When the initial uptake of MoCl5 after the inhibitor (dimethylamino)trimethylsilane (100 Pa; a full layer wherever it stays) on TiN(111) bearing a full monolayer of O on the next N sites, one third of them capped with H, vs. amorphous SiO₂ at 4.1 OH/nm² (precursor gas at 10 Pa) is calculated with transition-state theory on optB88-vdW//r²SCAN+rVV10 (no better than guessing on published processes) (remark: r2SCAN+rVV10 missed its lab check on sticking probabilities; first steps on ideal surfaces, not a film's selectivity; one patch of a glass that a learned potential made; the slab has a lower form; this approach missed its lab check on selectivity; uptake on oxidised TiN is rough), the decimal log of the ratio of uptake rates on oxidized TiN and on SiO₂ at 250 °C is 13.7.